Computed values

According to DFT-r2SCAN, a neutral Se vacancy (site 3 of 4) in HgZnSe2 (space group P1) (32-atom cell, from the pure elements) has a formation enthalpy of 1.79 eV.
According to DFT-HSE06, a neutral In vacancy in Al2InN4Sc (space group Pmm2) (32-atom cell) (remark: doubtful: the moment doesn't fit the electron count, so bands are partly filled on this k-mesh) has a theoretical max. energy gap near EF of 1.935 eV, a theoretical highest occupied to lowest unoccupied eigenvalue gap of 0.000 eV, a total magnetization of the cell of 2.242 μ_B and a maximum spin magnetic moment on a single atom of 0.230 μ_B.
According to DFT (LDA), the (010) surface of CaAg2GeF8 (space group Cmmm) (3.8 Å film) has a theoretical E_gap of 2.23 eV.
According to HSE03, As substituting for Sb in Y5Sb3 (space group P63/mcm) (1 in 12) has a near-Fermi-level density of states (DOS, window half-width ≈ 0.4 eV) of 0.664 states/eV per atom.
According to DFT-HSE06, GaIn3S3Te (space group Pm) has a theoretical max. energy gap near EF of 1.826 eV and a theoretical highest occupied to lowest unoccupied eigenvalue gap of 1.826 eV.
According to DFT-r2SCAN, a (001)-oriented surface of IrN2 (space group P21/c) (9.3 Å film) (remark: doubtful) has an E_surf of 0.35 J/m^2.
At the DFT-r2SCAN level, a (001)-oriented surface of Mo3NZn2 (space group P4132) (10.1 Å film) shows a theoretical E_gap of 0.00 eV.
According to SevenNet-0 (machine-learned potential), Mg6Sc6Zr2Ti (space group Fmmm) has a bulk modulus K of 59 GPa.